Simulation summary

compound & functional & remark & result \\
\hline
amorphous Sn46In27Al16Zn11 oxide & r²SCAN+rVV10 & a learned potential made the glass; this method failed its lab check; its conductivities tend to be low & diffuson thermal conductivity (Allen-Feldman) at room temperature 0.819 W m⁻¹ K⁻¹; 300 K thermal diffusivity 0.327 mm²/s \\
non-crystalline Bi$_{0.44}$Te$_{0.56}$O$_{1.78}$ & r²SCAN+rVV10 & a learned potential made the glass; this method failed its lab check; its conductivities tend to be low & 100 K thermal conductivity by the Allen-Feldman (AF) method 0.271 W m⁻¹ K⁻¹; 150 K thermal conductivity by the Allen-Feldman (AF) method 0.346 W m⁻¹ K⁻¹; 200 K thermal conductivity by the Allen-Feldman (AF) method 0.399 W m⁻¹ K⁻¹; 250 K thermal conductivity by the Allen-Feldman (AF) method 0.437 W m⁻¹ K⁻¹; 400 K thermal conductivity by the Allen-Feldman (AF) method 0.497 W m⁻¹ K⁻¹; 500 K thermal conductivity by the Allen-Feldman (AF) method 0.516 W m⁻¹ K⁻¹ \\